Computed values

compound & symmetry & system & method & remark & result \\
\hline
monoclinic hafnium oxide & P2₁/c & carbon-sulfur pair (C_O–S_O), charge 0, on the O site with 3 Hf at 2.04 to 2.14 Å and the O site with 4 Hf at 2.14 to 2.25 Å, atom: Hf with 5 O at 2.05 to 2.33 Å, 1 C at 2.18 Å and 1 S at 2.55 Å, 2.2 Å from the defect & PBEsol ΔSCF on r²SCAN geometries & such values missed their lab check, which had only other elements; the frozen core may make Hf's shifts 10 to 20% too large & core-level Hf 4f binding-energy shift (relative to the perfect crystal) -0.67 eV \\
amorphous HfO2 between TiN(001) electrodes with 5.2 more O per nm² & - & Hf atom (bonded to 6 O at 1.96 to 2.20 Å and 1 N at 2.57 Å; 2.1 Å from the defect's centre; 2.5 Å into the amorphous HfO2 from the electrode's outer plane) at an O vacancy (2.1 Å into the amorphous HfO2 from the electrode's outer plane) in a stack & PBEsol ΔSCF on r²SCAN geometries & atoms' shifts narrowly missed their lab check; one small model of the interface; the stack has a lower, rebuilt form; includes a wider rearrangement of the stack; atoms move off their sites; the frozen core made Hf's shifts 21% too large in test molecules & core-level Hf 4f binding-energy shift (relative to the same atom without the defect) -0.23 eV; initial-state part of the Hf 4f shift (relative to the same atom without the defect) -0.23 eV; final-state (screening) part of the Hf 4f shift (relative to the same atom without the defect) 0.00 eV \\